{"formula": "hafnium diselenide (HfSe₂)", "sg": "No. 164", "case": "neutral H interstitial, -1.5% biaxial (0001) strain, 27-atom supercell, Hf-rich conditions", "xc": "PET-OMAD-S (machine-learned potential)", "remark": "doubtful: it includes the strain energy of another functional's geometry", "defect formation energy [eV]": 0.86}
{"formula": "B1 lanthanum antimonide", "case": "neutral La vacancy, 32-atom cell, Sb-rich growth conditions", "xc": "PBE+D3(BJ)", "remark": "doubtful: it includes the strain energy of another functional's geometry", "defect formation energy [eV]": 3.34}